Calculated properties

Within r²SCAN+rVV10, Pm-3m PrCd(100) on Fm-3m MgO(100) is found to have a minimum interfacial distance of 2.68 Å and an interface dipole of 1.61 eV.

a fcc Pt(111)/trigonal Ge$_{2}$Sb$_{2}$Te$_{5}$(0001) junction was studied in r²SCAN+rVV10, where its minimum interfacial distance equals 2.54 Å and its interface dipole equals 1.33 eV.

Within r²SCAN+rVV10, Pmmn Cu3Al(001) on P-3m1 MgCl2(0001) is found to have a minimum interfacial distance of 3.04 Å and an interface dipole of 0.586 eV.

an orthorhombic CoB(110)/tetragonal SnO$_{2}$(100) junction was studied in r²SCAN+rVV10, where its minimum interfacial distance equals 1.37 Å and its interface dipole equals -1.05 eV.

Within r²SCAN+rVV10, a cubic BaMoO$_{3}$(100)/cubic Si(100) junction is found to have a minimum interfacial distance of 2.44 Å and an interface dipole of -2.51 eV.

Fm-3m TiN(100) on Fm-3m KF(100) was studied in r²SCAN+rVV10, where its minimum interfacial distance equals 2.23 Å and its interface dipole equals 1.83 eV.

Within r²SCAN+rVV10, a CsCl-type PrCd(100)/cubic CaO(100) junction is found to have a minimum interfacial distance of 2.71 Å and an interface dipole of 2.16 eV.

Within r²SCAN+rVV10, a hexagonal ScB$_{2}$(10$\bar{1}$1)/cubic CaO(100) junction is found to have a minimum interfacial distance of 2.19 Å and an interface dipole of 1.94 eV.

P213 RhSi(100) on Fm-3m NaBr(100) was studied in r²SCAN+rVV10, where its minimum interfacial distance equals 2.98 Å and its interface dipole equals 0.926 eV.

a cubic TaC(100)/cubic ZnS(110) junction was studied in r²SCAN+rVV10, where its minimum interfacial distance equals 2.26 Å and its interface dipole equals -1.08 eV.

Within r²SCAN+rVV10, a fcc Pt(110)/orthorhombic Si$_{2}$CN$_{4}$(100) junction, lattice match 2 is found to have a minimum interfacial distance of 2.04 Å and an interface dipole of -0.141 eV.

Within r²SCAN+rVV10, a cubic FeCo(110)/cubic NaBr(100) junction is found to have a minimum interfacial distance of 2.84 Å and an interface dipole of 1.58 eV.

a cubic TiW(100) [bcc (100)]/cubic GaN(100) junction, lattice match 2 was studied in r²SCAN+rVV10, where its minimum interfacial distance equals 2.04 Å and its interface dipole equals -3.10 eV.

Within r²SCAN+rVV10, a fcc Ag(111)/cubic GaSb(111)B junction, lattice match 2 is found to have a minimum interfacial distance of 2.60 Å and an interface dipole of 0.116 eV.

a tetragonal CuAl$_{2}$(211)/cubic ZnS(100) junction was studied in r²SCAN+rVV10, where its minimum interfacial distance equals 2.40 Å and its interface dipole equals 0.00783 eV.

a hexagonal Nb$_{4}$AlC$_{3}$(0001)/orthorhombic AlGaN$_{2}$(100) [wurtzite (11-20)] junction was studied in r²SCAN+rVV10, where its minimum interfacial distance equals 2.21 Å and its interface dipole equals 0.401 eV.

Within r²SCAN+rVV10, Cmcm NiB(010) on P42/mnm GeO2(100) is found to have a minimum interfacial distance of 1.38 Å and an interface dipole of -0.600 eV.

a hexagonal Ti(10$\bar{1}$0)/cubic CdTe(110) junction was studied in r²SCAN+rVV10, where its minimum interfacial distance equals 2.75 Å and its interface dipole equals -0.266 eV.

a fcc Pb(110)/zinc-blende AlSb(110) junction was studied in r²SCAN+rVV10, where its minimum interfacial distance equals 2.82 Å and its interface dipole equals -0.826 eV.

a trigonal AlPO$_{4}$(0001)/SiO$_{2}$(101) [I$\bar{4}$2d] junction was studied in r²SCAN+rVV10, where its minimum interfacial distance equals 1.64 Å.

P-31c Ti3O(0001) on F-43m GaSb(111)B, fit 2 was studied in r²SCAN+rVV10, where its minimum interfacial distance equals 2.70 Å and its interface dipole equals -0.316 eV.

Within r²SCAN+rVV10, R-3m Bi(0001) on F-43m ZnS(110), fit 2 is found to have a minimum interfacial distance of 2.97 Å and an interface dipole of -0.630 eV.

a tetragonal MgF$_{2}$(100)/trigonal GeO$_{2}$(10$\bar{1}$0) junction, lattice match 4 was studied in r²SCAN+rVV10, where its minimum interfacial distance equals 1.76 Å.

Within r²SCAN+rVV10, a hexagonal V$_{2}$AlC(0001)/cubic CdF$_{2}$(111) junction is found to have a minimum interfacial distance of 2.05 Å and an interface dipole of 0.303 eV.

Within r²SCAN+rVV10, Pm-3m BaNbO3(111) on R-3 CaSnF6(11-20), fit 2 is found to have a minimum interfacial distance of 1.99 Å and an interface dipole of 0.0547 eV.

Within r²SCAN+rVV10, a tetragonal Hf$_{3}$Ge$_{2}$(111)/hexagonal AlN(10$\bar{1}$0) junction is found to have a minimum interfacial distance of 2.16 Å and an interface dipole of 0.628 eV.

a tetragonal Zr$_{5}$Te$_{4}$(110)/orthorhombic ZnSiN$_{2}$(100) junction was studied in r²SCAN+rVV10, where its minimum interfacial distance equals 2.16 Å and its interface dipole equals -0.877 eV.

Within r²SCAN+rVV10, a fcc Pt(111)/cubic RbI(110) junction, lattice match 4 is found to have a minimum interfacial distance of 2.67 Å and an interface dipole of 2.12 eV.

Within r²SCAN+rVV10, a hexagonal Ti(0001)/hexagonal AlN(10$\bar{1}$0) junction is found to have a minimum interfacial distance of 1.98 Å and an interface dipole of 0.910 eV.

Within r²SCAN+rVV10, Pm-3m LaZn(110) on Fm-3m CaS(100) is found to have a minimum interfacial distance of 2.99 Å and an interface dipole of 0.929 eV.

a B2 TiRe(100)/cubic CaO(100) junction was studied in r²SCAN+rVV10, where its minimum interfacial distance equals 2.25 Å and its interface dipole equals 3.44 eV.

a hexagonal NiSb(10$\bar{1}$1)/cubic ZnSe(100) junction was studied in r²SCAN+rVV10, where its minimum interfacial distance equals 2.34 Å and its interface dipole equals -0.309 eV.